Simulation summary

* ordered NbAs$_{0.5}$P$_{0.5}$ [C2]: evGW@r²SCAN (remark: doubtful: the k-points may have missed a band edge, or a crossing of bands) theoretical largest energy gap near the Fermi level 0.212 eV, theoretical E$_{LUMO}$ − E$_{HOMO}$ 0.212 eV
* Sn$_4$Au$_2$Ni [C2/m]: HSE06 (remark: doubtful: it includes the strain energy of another functional's geometry) ΔE$_f$ -0.2 eV/atom
* MoTa$_3$ [Immm], (010) slab, 6.9 Å thick film: PBEsol work function Φ 4.8 eV
* Ag$_3$AuMg [Cmcm], (110) slab, 7.9 Å thick film: HSE06 mean density of states in a window of roughly ±0.2 eV centred on E$_F$ 0.257 states/eV per atom
* MoFr$_2$OCl$_5$ [I4mm], (100) slab, 14.5 Å thick film: HSE06 maximum local spin moment 0.486 μ_B
* Sc3Ti3FeBiSb [P-6]: PBEsol ΔE$_f$ -0.5 eV/atom
* ZnCaBa [C2/m]: HSE06 (remark: doubtful: it includes the strain energy of another functional's geometry) ΔE$_f$ -0.1 eV/atom
* Cd$_2$Ca$_2$P$_3$ [C2/m]: PBEsol ΔE$_f$ -0.7 eV/atom
* AgMg$_2$Ca$_3$ [P4/mmm]: r2SCAN mean density of states in a window of roughly ±0.4 eV centred on E$_F$ 0.706 states/eV per atom
* InZr$_2$N [P6$_3$/mmc], tungsten at the zirconium position, W doping level: 25%: AM05 mean density of states in a window of roughly ±0.4 eV centred on E$_F$ 0.467 states/eV per atom
* Ga$_2$SiS [I-42d], (110) slab, 9.8 Å thick film: HSE06 surface energy σ 0.7 J/m²
* ScGeTe$_3$, 2D form: HSE06 work function Φ 5.5 eV
* Zn$_4$Cu$_4$Ca [I4/m], (101) slab, 7.6 Å thick film: r²SCAN+D3(BJ) work function Φ 4.1 eV
* orthorhombic perovskite ZrCaO$_3$, strontium at the zirconium position, on 1 of 8 sublattice sites: r²SCAN+D3(BJ) (remark: doubtful: it includes the strain energy of another functional's geometry) ΔE$_{sub}$ 8.6 eV
* InNbZr$_2$ [P4/mmm], (110) slab, 5.0 Å thick film: r2SCAN mean nearest-neighbour distance 2.832 Å, slab thickness between the outermost nuclei 2.713 Å, separation of the closest pair of atoms 2.747 Å
* Pd$_4$Ti [I4/m], (001) slab, 5.8 Å thick film: PBEsol surface energy σ 1.9 J/m²
* PdLa$_2$As [Cmcm], neutral palladium vacancy, 32-site supercell: SOGGA mean density of states in a window of roughly ±0.4 eV centred on E$_F$ 0.632 states/eV per atom
* Bi$_4$Y$_5$S [I4/m]: PBEsol mean density of states in a window of roughly ±0.2 eV centred on E$_F$ 0.261 states/eV per atom
* Al$_2$Rh [P-62m], palladium at the rhodium position (site 1 of 2), Pd doping level: 5.56%: r2SCAN a 7.112 Å, cell parameter along the c axis 2.936 Å, mean distance between the dopant and its 11 nearest neighbours 2.652 Å, atomic volume change ΔΩ/Ω$_0$ 0.246 %
* MnWTa$_2$ [P4/mmm], (110) slab, 11.0 Å thick film: r2SCAN (remark: doubtful: a missing or small moment may come from starting with too little spin, or none) work function Φ 4.8 eV
* TiVO4 [Pmc21]: r2SCAN ΔE$_f$ -2.9 eV/atom
* ordered Sn$_{0.5}$Si$_{0.5}$O$_2$ [Cmmm], (010) slab, 6.4 Å thick film: HSE06@PBE E$_{vac}$ − E$_{VBM}$ 8.8 eV
* Rb$_2$TeO$_2$F$_4$ [C2/m], (110) slab, 15.6 Å thick film: HSE06 E$_{vac}$ − E$_{VBM}$ 6.9 eV
* Cs2AgCuO4 [Amm2], neutral Cs vacancy (6-fold site), 32-atom cell, from the pure elements: HSE06 (remark: doubtful: it includes the strain energy of another functional's geometry) E$_{form}$ 4.7 eV